{"compound": "BaS3", "space_group": "No. 41", "method": "WC", "ΔH_f [eV per atom]": -1.10}
{"compound": "Zn2SeS", "space_group": "No. 160", "method": "DFT (PBEsol)", "ΔH_f [eV per atom]": -0.36}
{"compound": "Ta4CuAl3", "space_group": "P3m1", "method": "HSE06 hybrid DFT", "ΔH_f [eV per atom]": 0.02}
{"compound": "La2AlCd", "space_group": "No. 123", "method": "RPA@r²SCAN", "ΔH_f [eV per atom]": -0.35}
{"compound": "Mg3Ir2ZnSi2", "space_group": "P3m1", "method": "HSE06 hybrid DFT", "ΔH_f [eV per atom]": -0.65}
{"compound": "NaMg2GaO4", "space_group": "No. 121", "method": "rSCAN", "remark": "doubtful: it includes the strain energy of another functional's geometry", "ΔH_f [eV per atom]": -2.48}
{"compound": "TiRhCuSn", "space_group": "No. 216", "method": "DFT (PBEsol)", "ΔH_f [eV per atom]": -0.48}
{"compound": "Cs2HgSiSe4", "space_group": "No. 121", "method": "r²SCAN+SOC", "ΔH_f [eV per atom]": -0.92}